Simulation summary

Crystal; Space group; System; Functional; Result
ordered SrPb₂Te₂.₅S₀.₅; C2/m; -; PBEsol; bulk elastic modulus 43 GPa
Ta-Mo compound Ta₃Mo; P2/m; -; PBEsol; ρ(300 K) 14 μΩ cm
Br1 H1 I1 In1; R3m; -; LDA; "density of states N(E) averaged over approximately EF ± 0.2 eV 0.616 states/eV per atom; Fermi velocity averaged over the Fermi surface 3.741 10⁵ m/s; elastic stiffness constant C11 15.55 GPa; elastic stiffness constant C12 96.61 GPa; elastic stiffness constant C13 19.30 GPa; elastic stiffness constant C33 36.75 GPa"
ordered In₀.₂₅Al₀.₇₅As₀.₇₅Sb₀.₂₅; P3m1; -; LAK; E_form -0.4 eV per atom
YScCu2Ge2; P3m1; -; PBEsol; bulk elastic modulus 106 GPa
ordered Sn₀.₁Ge₀.₃Si₀.₆; R3m; (0001) in-plane biaxial strain of -1.2%; MACE-MPA-0 (machine-learned potential); "E_strained − E_unstrained 3.118 meV/atom; average in-plane normal stress (+ tensile, − compressive) -1.868 GPa"
La-Y-Cu compound LaY₄Cu; P4/mmm; -; SevenNet-0 (machine-learned potential); min. optical phonon freq. at Γ (imag. as negative) 28.17 cm-1
BeCd3Se2Te2; Pmm2; -; r2SCAN; mh* (harmonic average over directions) 0.258 mₑ